Calculated properties

Q: What does DFT (PBEsol) give for Sb substituting for Se in Zn4S2SeTe [I-4] (1 in 5)?
A: The substitution energy is 2.39 eV.

Q: What does r²SCAN+rVV10+SOC give for the point defect Bi(Sb) in Heusler Pd2MgSb (substitution level 1/8)?
A: The substitution energy is 0.68 eV.

Task: estimate the DFT (r2SCAN) result for Mn substituting for Cu in Rh2CuSi [Fm-3m] (1 in 8).
Answer: substitution energy -0.76 eV

Q: What does DFT (r2SCAN) give for Eu substituting for Ba in BaZnIn4 [P21/m] (1 in 4)?
A: The substitution energy is 0.07 eV.

Q: What does DFT (r2SCAN) give for the point defect Cl(O) (3-fold site) in fergusonite-type TaEuO4 (substitution level 1/16)?
A: The substitution energy is 1.64 eV.

Q: What does DFT (r2SCAN) give for S substituting for N in Mn7PdN2 [P4/mmm] (1 in 8)?
A: The substitution energy is 1.11 eV.

Task: estimate the TM result for the point defect Sb(Te) (5-fold site) in beta-TeI (substitution level 1/12) (remark: doubtful: it includes the strain energy of another functional's geometry).
Answer: substitution energy 0.29 eV

Task: estimate the BEEF-vdW result for the point defect Co(Fe) in IrFeHf2 [Fm-3m] (substitution level 1/8) (remark: doubtful: it includes the strain energy of another functional's geometry).
Answer: substitution energy -0.12 eV